At the SevenNet-0 (machine-learned potential) level, the point defect V_Li⁰ in double perovskite La₂LiSbO₆ (relative to the pure elements, supercell of 40 atoms) shows a defect formation energy of 3.65 eV.